Simulation summary

At the GGA-PBEsol level, the Ti-V-Co compound TiV3Co8 [No. 115] (on the lattice of TiV3Cr8) shows a net magnetization of 0.56 Bohr magnetons per atom.

At the PET-OMat-S (machine-learned potential) level, Co3Ag4Cu [P2/m] (+0.5% biaxial strain in the (001) plane) shows a strain energy Es of 0.429 meV per atom and a mean in-plane stress σ∥ (positive = tensile) of 0.934 GPa.

At the r²SCAN+SOC level, the manganese carbide Mn2C [No. 58] shows a DOS near EF (about ±0.2 eV) of 0.521 states/eV per atom, a max. atomic spin moment ms of 2.399 μ_B and a largest absolute orbital contribution to an atom's magnetic moment of 0.013 μ_B.

At the GGA-PBEsol level, the Ta-W-Mo compound Ta3W2Mo [No. 65] (-1% biaxial strain in the (100) plane) shows a DOS near EF (about ±0.4 eV) of 0.721 states/eV per atom and a mean in-plane stress σ∥ (positive = tensile) of -3.706 GPa.

According to GGA-PBEsol, LaSF [No. 194] has an a of 4.131 Å, a cell parameter along the c axis of 7.666 Å, a calculated density of 5.567 g/cc and an average nearest-neighbour interatomic distance of 2.610 Å. In experiments on LaSF (tetragonal PbFCl type, P4/nmm), the density is 5.581 g/cm³ (X-ray density).

At the rSCAN level, the calcium cadmium oxide CaCdO2 [No. 123] (remark: doubtful: it includes the strain energy of another functional's geometry) shows a heat of formation of -2.28 eV/atom.

At the DFT-LDA level, the Ag-Co-Cu compound Ag2Co5Cu [No. 65] shows a magnetocrystalline anisotropy energy per unit volume (positive values favor an easy axis) of 1.206 MJ/m³, an orbital moment of the most magnetic element of 0.107 μ_B, a VRH Poisson's ratio of 0.345, a polycrystalline longitudinal elastic wave velocity vl of 5.457 km s⁻¹, a polycrystalline transverse sound velocity of 2.656 km s⁻¹ and a θD^el of 391.6 K.

According to PBEsol+D3(BJ), C12H8N2O4 [P-1] (at 2 GPa) (remark: doubtful) has a hole conductivity effective mass (directional harmonic mean) of 5.440 m_0.

According to HSE, LaTlSeTe [No. 187] (on the lattice of YTlSeTe) has a calculated band-gap energy of 1.41 eV.

At the GGA-PBEsol level, the Ti-W compound TiW5 [No. 12] shows an atomic volume of 15.6 Å3/atom.

At the r²SCAN level, the Ca-Ni-In compound Ca3Ni8In [No. 160] (at 15 GPa) shows a DOS near EF (about ±0.4 eV) of 0.688 states/eV per atom.

According to r²SCAN, CsIO3 [No. 160] (-2.4% biaxial strain in the (0001) plane, other dimensions held) (remark: without LO-TO splitting) has a top zone-centre optical mode of 768 cm⁻¹.

At the r²SCAN level, Cd2GeO4 [No. 55] (on the lattice of Cd2SnO4) shows an average nearest-neighbour interatomic distance of 2.069 Å and an average of the 6 shortest interatomic distances from the Ge site of 2.001 Å.

At the EAM (force field) level, the Co-Ni compound Co5Ni [No. 65] shows an atomic volume of 11.1 Å3/atom.

According to r²SCAN, the Mn-Fe-Au-Pd compound MnFeAu4Pd3 [No. 2] (P-1 order with 67% unlike pairs) has a heat of formation of -0.20 eV/atom.

At the r²SCAN level, the lithium niobium ruthenium silicide LiNbRuSi [No. 216] shows a calculated band-gap energy of 0.46 eV.

At the HSE06+D3 level, TeAsI [No. 11] shows a calculated density of 5.516 g/cc, an average nearest-neighbour interatomic distance of 2.800 Å, an a of 6.985 Å, a unit-cell parameter b of 4.030 Å, a cell parameter along the c axis of 7.049 Å and a β (conventional cell) of 91.82 degrees.

According to rev-vdW-DF2, gamma-SeO2 [No. 26] (+3.6% shear strain between [001] and [100]) has an electron effective mass m* of 0.89 m_0.

According to GGA-PBEsol, the lead titanium oxide PbTi3O7 [No. 11] (+3% uniaxial strain along [010]) has a strain energy Es of 7.037 meV per atom and a uniaxial stress σ (positive in tension) of 6.329 GPa.

According to r²SCAN0, C16H10ZnN4O2 [No. 2] has a calculated band-gap energy of 4.32 eV.

According to HSE06+D3(BJ), the zinc tin oxide ZnSn2O3 [No. 99] has a calculated band-gap energy of 1.78 eV.

At the mBJ level, the rubidium sodium cobalt hydride Rb2NaCoH6 [No. 164] (+3.6% shear strain between [0001] and [1-100]) shows a median energy of optical excitations of 9.866 eV.

According to r²SCAN+D3(BJ), C10H2Cl2O2S2 [No. 14] has a minimum first-shell coordination distance d_min of H of 1.078 Å and a maximum first-shell H–neighbour separation r_max of 1.080 Å.

At the HSE level, the cesium thallium gallium oxide Cs3Tl2GaO6 [No. 12] shows a calculated minimum vertical band gap of 2.613 eV.

At the HISS level, the manganese platinum germanide MnPtGe [No. 194] shows a DOS near EF (about ±0.2 eV) of 0.236 states/eV per atom, a spin polarization around the Fermi energy of 9.35 % and a max. atomic spin moment ms of 4.345 μ_B.

At the HSE06+D3(BJ) level, Hf3S5Te [No. 156] (+4.5% shear strain between [11-20] and [0001]) shows a DOS near EF (about ±0.2 eV) of 0.144 states/eV per atom.

At the r²SCAN+D3(BJ) level, C4H4TlI3N2 [No. 2] (remark: doubtful) shows a hole conductivity effective mass (directional harmonic mean) of 2.954 m_0.

At the HSE06+D3 level, HfZrPdS6 [P1] (-1% biaxial strain in the (010) plane) shows a maximum first-shell Pd–neighbour separation r_max of 2.351 Å and an εzz (z normal to the (010) plane) of 1.546 %.

According to rev-vdW-DF2, ZrP2O6Cl2 [No. 164] has a C33 of 34.46 GPa, a C44 of 30.93 GPa, a VRH Poisson's ratio of 0.206 and a hole conductivity effective mass (directional harmonic mean) of 4.952 m_0.

According to HSE, the cesium beryllium antimonide CsBe4Sb3 [No. 123] (remark: doubtful) has a calculated minimum vertical band gap of 0.227 eV.

At the PET-OMAD-S (machine-learned potential) level, Nb3VO10 [P1] (+1.6% biaxial strain in the (001) plane) shows an atomic volume of 11.8 Å3/atom.

At the GGA-PBEsol level, the Mg-Ni-Sn compound MgNi5Sn [No. 123] shows a DOS near EF (about ±0.2 eV) of 1.224 states/eV per atom, a G_Hill of 43.82 GPa, a Hill Young's modulus EH of 119.5 GPa, a C11 of 162.3 GPa, a C12 of 146.1 GPa and a C13 of 121.4 GPa.